Calculated properties

We ran r2SCAN+rVV10 with HSE06 band edges on a tetragonal SrWO$_4$(001)/monoclinic AlGa$_3$N$_4$(010) [wurtzite (11-20)] stack and found that its band offset VBM(SrWO$_4$) − VBM(AlGa$_3$N$_4$) is -1.87 eV and its band offset CBM(SrWO$_4$) − CBM(AlGa$_3$N$_4$) is 0.34 eV.
We ran r2SCAN+rVV10 with HSE06 band edges on a cubic Na$_3$OCl(110)/cubic HfO$_2$(110) stack and found that its band offset VBM(Na$_3$OCl) − VBM(HfO$_2$) is -0.93 eV and its band offset CBM(Na$_3$OCl) − CBM(HfO$_2$) is -2.70 eV.